First-principles data

r2SCAN+rVV10 with HSE06 band edges predicts that Ba on Ca's site in Ba2CaAl2P4 [C2/m] (in the growth that favours it most) has a formation energy (E_F = E_g/2) of 1.08 eV.
r2SCAN+U gives the (10-11) surface of CaCo2F6 [P-31m] (ending in F over F and Co) a sphere-integrated magnetic moment of the topmost cobalt atoms of 2.57 Bohr magnetons.
DFT (r2SCAN) gives the (0001) surface plane of MgCr₃(SO₄)₆ [R3, No. 146] (terminated by 3 O over 3 O and 3 S and, on the other side, terminated by Cr over MgO₃) an average surface energy of 1.27 J/m2 and an azimuthally averaged mean surface stress (tensile > 0) of -0.6 N/m.
r2SCAN+U gives a neutral Va_{Ba} center in β-BaV₂(P₂O₇)₂ (μ_Ba at the Ba-rich limit) a net magnetic moment change Δμ of -2 Bohr magnetons.